DFT results

Crystal  Space group  Functional  E_f [eV atom⁻¹]
Ba3Sr8Ca  P-31m, No. 162  DFT-r2SCAN  0.0